crystal; space group; system; method; remark; result
Mo(110), with half a layer of O in threefold hollows (2×1); -; one impact of a neutral 25 eV Xe atom, incident along the normal, aimed at a point 0.1 Å from the highest Mo atom, on a line that passes 1.77 Å from O 1.1 Å above the top and 1.78 Å from O 1.1 Å above the top, slab at 0 K, depths below the host's highest atom, negative above it; r2SCAN molecular dynamics; one trajectory, not a mean; "depth of the impinging particle after 73.3 fs of simulation time -1.51 Å; depth of the impinging particle after 115.2 fs of simulation time -1.58 Å; depth of the impinging particle after 199.2 fs of simulation time -2.43 Å; depth of the impinging particle after 282.2 fs of simulation time -3.55 Å; depth of the impinging particle after 360.2 fs of simulation time -4.69 Å; depth of the impinging particle after 444.2 fs of simulation time -5.84 Å"
hydroxylated hexagonal La2O3(0001), with 10.0 OH per nm²; -; C atom (bonded to O and 2 C, and to O of the surface) of intact adsorbed hexafluoroacetylacetone (enol), coverage 0.83 per nm²; HSE06 ΔSCF on r2SCAN+rVV10 geometries; "its lab check passed, but had no case like this; one of several forms of this termination; the surface is metastable, as it has a lower form; a bond of the surface opens; a little less sure, as it converged slowly"; C 1s core ionization energy (relative to the vacuum level of the surface with no adsorbate, calibrated using one experimental peak) 292.18 eV
monoclinic ZrO2; -; defect pair of oxygen-site carbon and zirconium-site lanthanum, charge +3, at a 3-fold site of O, C1 symmetry; PBEsol at r2SCAN's lattice; the structure may be metastable in r2SCAN; ⟨d(C–O)⟩ over 2 O neighbors of the defect C 1.313 Å
t-phase Hf0.5Zr0.5O2 (space group P42/nmc) with 3.12 cation% Ge and 3.12 cation% Ce; -; stress-free, one quasi-random Hf15Zr15GeCeO64 cell; r²SCAN; "the same calculation in r2SCAN+rVV10 missed its lab check; functionals disagree widely"; "tr(ε^S)/3 (static, relative) 68.3; lowest principal static dielectric constant at constant strain 19.2; intermediate principal value of the clamped static dielectric tensor 86.4; highest principal static relative permittivity at constant strain 99.3"
shorted metal-ferroelectric-metal structure of Pca2_1 Hf0.5Zr0.5O2(001) with Mo(110) as top and bottom electrodes; -; 8 cation planes thick, ordered alloy, bcc Mo strained to fit the film, single domain, polarization counted from cubic fluorite, with Sn in place of all the outermost cations at its top interface, polarized toward the top interface; PBEsol on r2SCAN+rVV10 geometries; "not checked against measurements; an interface reacted"; electric field in the film perpendicular to the interfaces (positive in the polarisation direction) 1.0 MV/cm
reaction Al(iPr-amd)(CH3)* → Al(iPr-amd)* + CH3* on Al-terminated Ni2Al3(10-11); -; iPr-amd: N,N'-diisopropylacetamidinate; rev-vdW-DF2; this method puts whole depositions too far uphill; surface reaction energy ΔE, each adsorbate in its own cell 0.35 eV
zinc blende InP; -; defect pair of indium-site beryllium and indium-site magnesium, charge 0, atom: P with 1 Be at 2.21 Å, 1 P at 2.26 Å and 2 In at 2.62 Å, 2.2 Å from the defect; r2SCAN ΔSCF; "such values missed their lab check, which had only other elements; one k-point can split like atoms by about 0.3 eV"; "ΔBE(P 2p) vs. defect-free bulk 0.46 eV; P 2p BE shift due to initial-state effects, relative to the perfect lattice 0.39 eV; final-state contribution to the P 2p core-level shift relative to the perfect crystal 0.07 eV"
galena (PbS); Fm-3m; interstitial C; r2SCAN+rVV10 with HSE06 band edges; "a lower state may be missing; a further charge may be stable; this method missed its lab check"; lowest thermodynamically stable charge state -1 e
missing nitrogen atom near the interface of Al0.5Ga0.5N coherently grown on GaN(0001); -; 6.1 Å into the Al0.5Ga0.5N from interface 1, the Ga face, (0001), of GaN against Al0.5Ga0.5N, at a site bonded to 2 Al + 2 Ga; HSE06; "one site in one model; this method missed its lab check"; isotropic 69Ga hyperfine splitting constant of the atom bearing the most spin density, in the +2 charge state 96.9 MHz
HfSiO4; No. 141; defect pair of silicon-site phosphorus and a missing oxygen atom, charge -3, atom: Hf with 7 O at 2.15 to 2.44 Å and 1 P at 2.42 Å, 2.4 Å from the defect; r²SCAN; -; "ground-state q_Bader(Hf) 2.44 e; shift in the QTAIM atomic charge of Hf from its value in the defect-free crystal -0.30 e"
α-cristobalite SiO2(101) surface with 4.9 single silanol groups per nm²; -; "band of the symmetric Si-Cl stretch of Cl bonded to Si (one mode per cell) at the reacting site after the step O-SiMe3* + Si2Cl6 → O-Si(SiCl3)Cl2* + SiMe3Cl (earlier: SiMe3(NMe2) binds at O-H and loses NMe2 as HNMe2; SiCl3 = trichlorosilyl), 1.6 nm² cell"; PBEsol; "such values missed their lab check in r2SCAN+rVV10; the product may have lower forms; less sure, as it couples to atoms that were held"; ν̃_harm 461 cm-1
amorphous phase of In-Ga-Zn-O with 2:1:2 cation stoichiometry; -; nearest metal to an H on metal at interstitial H (charge -1); LAK on r2SCAN geometries; "such values missed their lab check; a learned potential made the glass; some sites include a lasting rearrangement of the glass; most sites probably have a lower form"; "average absolute value of e²qQ/h (C_Q) for ⁷¹Ga at 5 such sites occupied by gallium 16.1 MHz; minimum absolute ⁷¹Ga quadrupolar coupling constant C_Q among 5 sites where that atom is Ga 9.7 MHz; maximum magnitude of C_Q(⁷¹Ga) over 5 such Ga sites 23.0 MHz; 1σ site-to-site scatter of the unsigned ⁷¹Ga quadrupole coupling C_Q (e²qQ/h) for 5 sites where the atom in question is Ga 6.1 MHz"
wurtzite ZnO; -; defect pair of zinc-site silver and a zinc interstitial, in its lowest form at each charge; r²SCAN; not checked against measurements; "lowest of the three principal elastic dipole components, charge +1, Fermi level pinned to the VBM (positive = lattice dilation) 16.9 eV; elastic dipole P_mid (intermediate eigenvalue, positive for outward expansion of the crystal), charge +1, EF = VBM 17.3 eV; P1 in the +1 charge state for EF = Ev (elastic dipole principal values ordered P1 ≥ P2 ≥ P3, positive for dilatation of the crystal) 19.1 eV"
monoclinic P21/c Hf0.5Zr0.5O2 doped with 12.5% Ti on the cation sites; -; clamped to the polar phase's (111) plane at 0% biaxial strain, in its own lowest orientation, one quasi-random Hf14Zr14Ti4O64 cell; r2SCAN+rVV10; the monoclinic phase is strongly distorted; mean bond length around O 2.096 Å
dissociation of adsorbed SiClN(CH3)2 into adsorbed SiN(CH3)2 and Cl on the Co/Si-terminated CoSi2(110) surface; -; -; RPBE//rev-vdW-DF2; not checked against measurements; surface reaction energy ΔE, each adsorbate in its own cell -0.59 eV
Si impurity at the coincidence-matched Mo(110)/bilayer-graphene heterointerface; -; one solute atom per 1.12 nm², matched at 16:22 surface cells, rotated by 6.2°, graphene strained by -0.1% and -2.6%; RPBE+D4; "the same calculation in r2SCAN missed its lab check; an idealized interface, with no sites tried inside the graphene; its dispersion energy is unsure; its electronic state is unsure"; free-surface minus interface segregation energy per solute atom (Rice-Wang, negative = embrittling), with the solute on the Mo fracture surface -0.21 eV
Si/Ti-codoped ZrO2 in the antipolar Pbca phase, 6.25 cation% Si and 6.25 cation% Ti; -; stress-free, one quasi-random Zr28Si2Ti2O64 cell; r2SCAN+rVV10; -; "effective coordination number of Si 4.8; mean bond length around Si 1.761 Å; effective coordination number of Zr 6.7; mean bond length around Zr 2.142 Å; effective coordination number of Ti 5.9; mean bond length around Ti 2.015 Å"
amorphous In-Ga mixed oxide with a molar In-to-Ga ratio of 1:5; -; O atom (neighbours Ga at 1.82 Å (which has 4 O), Ga at 1.89 Å (5 O), Ga at 2.04 Å (5 O)), defect-free, quenched sample 3, rearranged to a lower form, 1 eV broadening, energy scale calibrated to ZnO's measured peak; r2SCAN with half a core hole; "such values missed their lab check; a learned potential made the glass"; "leading-edge position of the O K-edge XAS at σ_abs = 0.25 Mb 532.90 eV; O K-edge XAS intensity-weighted average energy (IWAE, 528–548 eV) 539.26 eV; energy position of peak 1 of 3 in the O K-edge X-ray absorption near-edge structure 535.1 eV; O K-edge absorption peak energy (2nd of 3 peaks) 538.5 eV; O K-edge absorption peak energy (3rd of 3 peaks) 541.3 eV"
wurtzite-type GaN with calcium substituted on 8.33% and hafnium on 8.33% of the cation sites; -; (0001) film at 0% biaxial strain, one quasi-random Ga40Ca4Hf4N48 cell, uniform polarization reversal through the layered hexagonal structure; r2SCAN+rVV10; not checked against measurements; "polarization reversal barrier 440.2 meV per formula unit; E_reversed − E_initial (dopants fixed in place) 13.6 meV per formula unit; half of the polarisation reversal 2P_s along the c-axis 123.6 μC cm⁻²"
OH/H-terminated Si0.5Ge0.5(100) (OH on Si and H on Ge in each dimer, alternating sides of the row); -; etch step (*Ge)2(*GeH)Si(OH) + H2O(g) + H2O(g) → (*Ge)(*GeH)Si(OH)2 + *GeH + H2O(g) (H2O breaking the Si-Ge back bond, with a second H2O as the proton's relay), at the Si that starts bonded to O at 1.66, Ge at 2.39, Ge at 2.39 and Ge at 2.46 Å, whose 2.39 Å bond breaks, 1.22 nm² cell; transition-state theory on HSE06-D3(BJ)//r2SCAN+rVV10; "r2SCAN+rVV10 missed its lab check on barriers; one random arrangement of the alloy"; "log10 of the rate constant in s⁻¹ for reaction from the adsorbed state at 25 °C -15.9; log10 of the rate constant in s⁻¹ for reaction from the adsorbed state at 250 °C -4.3; log10 of the rate constant in s⁻¹ for reaction from the adsorbed state at 600 °C 1.9"
Si; Fd-3m; interstitial Zn at the perfect 60° dislocation, Burgers vector 1/2⟨110⟩, line along ⟨110⟩, glide plane (111), core structure: glide set, with a 5/7 ring and its core atoms paired along the line, one defect per 15.4 Å of line; HSE06 on r2SCAN geometries; not checked against measurements; "lowest-formation-energy charge state in the dislocation core, EF at midgap 0.00 e; stable q (bulk site, EF − EV = Eg/2) 1 e; bulk defect level (+2/+1) above Ev 0.34 eV; bulk defect level (+1/0) above Ev 0.74 eV"
amorphous In-Ga-Zn oxide (In:Ga:Zn = 3:1:1); -; "O atom (neighbours Ga at 1.84 Å (which has 4 O), Zn at 2.04 Å (5 O), Zn at 2.17 Å (4 O), In at 2.22 Å (4 O); 2.71 Å from the defect) at an O vacancy (charge 0; the missing O was bonded to 2 In and 2 Zn; nearest metals In at 1.6 Å, In at 1.8 Å, Zn at 2.3 Å, Zn at 2.5 Å and Zn at 3.2 Å), 1 eV broadening, energy scale calibrated to ZnO's measured peak"; r2SCAN with half a core hole; "such values missed their lab check; a learned potential made the glass; includes a lasting rearrangement of the glass"; "leading-edge position of the O K-edge XAS at σ_abs = 0.25 Mb 531.48 eV; O K-edge XAS intensity-weighted average energy (IWAE, 528–548 eV) 538.77 eV; energy position of peak 1 of 3 in the O K-edge X-ray absorption near-edge structure 534.8 eV; O K-edge absorption peak energy (2nd of 3 peaks) 539.5 eV; O K-edge absorption peak energy (3rd of 3 peaks) 542.4 eV"
reaction Al(acac)* → Al* + acac* on Al-terminated NiAl(100); -; acac: acetylacetonate; RPBE//rev-vdW-DF2; DFT didn't follow the whole path; Ea from the adsorbed reactant 0.38 eV
surface-bound Mo[(CH3)3CN]2 on Mo5Si3(110) with silicon termination; -; -; rev-vdW-DF2; this method missed its lab check; formation energy referenced to solid Mo and gas-phase CH4, NH3 and H2 4.30 eV